Computed values

According to DFT-PBEsol, Zn5SeTe4 (I-4, No. 82) (remark: without LO-TO splitting) has a highest phonon wavenumber at q = 0 (without LO–TO splitting) of 206 cm⁻¹.
At the DFT (r2SCAN) level, U2Pt2Sn (P4/mbm, No. 127) shows a density of states within about 0.2 eV of the Fermi energy of 1.039 states/eV per atom, a degree of spin polarisation around E_F of 45.84 % and a largest atomic spin magnetic moment of 2.151 μ_B.
At the PET-OMAD-S (machine-learned potential) level, BiScTe3 (R3m, No. 160) shows a volume of 30.2 Å³ per atom.
At the DFT (r2SCAN) level, Li4Bi2Al2Se3S5 (P1, No. 1) (on the lattice of Li4Tl2Al2Se3S5) shows a calculated energy gap of 1.52 eV.